Crystal; Symmetry; Case; Functional; Remark; Calculated band-gap energy [eV]
AgC2N3; Cmcm, no. 63; uniaxial strain ε = +2% along [001]; TPSSh; -; 3.69
ordered Ba0.5Ca0.5F; R-3m, no. 166; -; hybrid DFT (HSE06); -; 0.00
PdTiS2; P-6m2, no. 187; -; r2SCAN+rVV10; -; 0.00
AlGa3NP3; Pmm2, no. 25; -; DFT-PBEsol; -; 0.59
ZnCdSi2O6; P3m1, no. 156; -; B3LYP; -; 2.05
NiMo4Ru; P3m1, no. 156; -; DFT (r2SCAN); -; 0.00
AlW2TiC2; P63/mmc, no. 194; -; DFT-PBEsol; -; 0.00
CrV4CN4; I4mm, no. 107; lattice parameters set to Ti4CrCN4 values; DFT (r2SCAN); doubtful; 0.00